compound & symmetry & case & functional & remark & solution energy (without zero-point energy) [eV] & solution energy (with zero-point energy from RPBE) [eV] \\
\hline
Co & Fm-3m & Ar(i), ferromagnetic, most stable site, Ar taken from Ar gas & r2SCAN on rescaled RPBE geometries & not checked against measurements; the small cell strains the interstitial, raising its energy; this functional tends to overestimate metals' moments & 11.42 & 11.48 \\